## CoNi5 in P-62m, #189, +2% biaxial strain in the (0001) plane
r2SCAN results
magnetic moment per atom: 0.93 μB/atom

## MoRb4S4 in P-43m, #215, +1.2% shear strain between [110] and [001]
r2SCAN results
magnetic moment per atom: 0.22 μB/atom

## Co3Cu2AgIn2 in R3m
PBEsol results
remark: doubtful: the cells may be in different spin or electronic states, so their differences needn't come from the stated change
magnetic moment per atom: 0.07 μB/atom

## CoGeNi2 in P4/mmm, #123, on the lattice of CoNi2Sn
optB88-vdW+SOC results
magnetic moment per atom: 0.28 μB/atom

## Ba3FeSn2O9 in P-3m1, +1.6% uniaxial strain along [11-20]
r2SCAN results
magnetic moment per atom: 0.27 μB/atom

## Fe6InSb in P4/mmm, #123, +2.4% biaxial strain in the (001) plane
r2SCAN results
magnetic moment per atom: 2.03 μB/atom

## austenite (Fe), -1.5% uniaxial strain along [110], other dimensions held
PBEsol results
magnetic moment per atom: 0.35 μB/atom
observed: Fe (fcc, Fm-3m): saturation moment per atom = 2.5 μB (film, metastable fcc, epitaxial, high-spin, lattice constant 3.65 A)

## Ni2O5Pb3 in Cmmm, #65
BEEF-vdW results
magnetic moment per atom: 0.06 μB/atom